Simulation summary

| Compound | Symmetry | Theory | Calculated electronic band gap [eV] |
|---|---|---|---|
| Ca3Pb | Pm-3m | GGA-PBEsol | 0.00 |